| crystal | space group | system | functional | remark | swap energy ΔE_swap for two nearby atoms [eV] |
|---|---|---|---|---|---|
| MnGa3 | P42/mnm | Ga and Mn on each other's sites, charge: 0 | DFT-r2SCAN | - | 1.74 |
| Tb-Cd compound TbCd2 | P6/mmm, hexagonal | Cd_Tb–Tb_Cd double antisite, charge: 0 | DFT-r2SCAN | - | 1.62 |
| palladium boride Pd5B2 | C2/c, monoclinic | B_Pd–Pd_B double antisite, charge: 0 | DFT-r2SCAN | - | 5.69 |
| GaBa2GeN | P21/m, monoclinic | Ga_Ge–Ge_Ga double antisite, charge: 0 | r2SCAN+rVV10 | - | 0.67 |
| luzonite-type GaIn3As4 | P-43m, cubic | Ga_In–In_Ga double antisite, charge: 0 | r2SCAN+rVV10 | - | -0.06 |
| α-Ta2C | - | C_Ta–Ta_C double antisite, charge: 0 | DFT-r2SCAN | ends as another defect, in which an exchanged atom lies far from the site that it was given | 14.00 |
| Pt-Al compound Pt2Al | Pnma, orthorhombic | Al_Pt–Pt_Al double antisite, charge: 0 | DFT-r2SCAN | - | 1.70 |
| thorium cobalt iridium selenide Th8Co3IrSe4 | R-3m, rhombohedral | Co_Ir–Ir_Co double antisite, charge: 0 | r2SCAN+rVV10 | - | -0.08 |
| tantalum vanadium carbide Ta5VC6 | C2/m, monoclinic | single Ta ↔ V site swap, charge: 0 | DFT-r2SCAN | - | -0.02 |
| η2-AlCu | - | Al_Cu–Cu_Al double antisite, charge: 0 | DFT-r2SCAN | - | 0.70 |
| defect chalcopyrite Ga2ZnTe4 | I-4, tetragonal | Ga_Zn–Zn_Ga double antisite, charge: 0 | r2SCAN+rVV10 | - | 0.25 |
| fergusonite NbYO4 | - | Nb_Y–Y_Nb double antisite, charge: 0 | DFT-r2SCAN | - | 2.60 |
| Y-Pt-In-Sn compound Y3PtIn3Sn2 | P-62m, hexagonal | In_Sn–Sn_In double antisite, charge: 0 | DFT-r2SCAN | - | 0.38 |
| lithium tantalum oxide Li3TaO4 | P2/c, monoclinic | Li_Ta–Ta_Li double antisite, charge: 0 | DFT-r2SCAN | - | 1.70 |
| Ba-Au compound BaAu | Pnma, orthorhombic | Au_Ba–Ba_Au double antisite, charge: 0 | DFT-r2SCAN | - | 3.71 |
| Cr-Al compound Cr4Al11 | P-1, triclinic | Al_Cr–Cr_Al double antisite, charge: 0 | DFT-r2SCAN | - | 1.08 |
| AlGeP | P3m1 | Al and Ge on each other's sites, charge: 0 | DFT-r2SCAN | - | 1.22 |
| HgGa4As4Se | R3m | Ga and Hg on each other's sites, charge: 0 | r2SCAN+rVV10 | - | 0.19 |
| Zr4C2BiP | P-6m2, hexagonal | Bi_Zr–Zr_Bi double antisite, charge: 0 | DFT-r2SCAN | - | 4.72 |
| MgZn2N2 | P-3m1 | Mg and Zn on each other's sites, charge: 0 | DFT-r2SCAN | - | 0.90 |
| Be2SeS | I-42d, tetragonal | S_Se–Se_S double antisite, charge: 0 | DFT-r2SCAN | - | 0.05 |
| Mg-Ga compound Mg5Ga2 | Ibam, orthorhombic | Ga_Mg–Mg_Ga double antisite, charge: 0 | DFT-r2SCAN | - | 1.11 |
| lanthanum ruthenium silicide LaRuSi | P4/nmm, tetragonal | Ru_Si–Si_Ru double antisite, charge: 0 | DFT-r2SCAN | - | 3.68 |
| zinc-blende GeSi | F-43m | Ge and Si on each other's sites, charge: 0 | DFT-r2SCAN | - | -0.03 |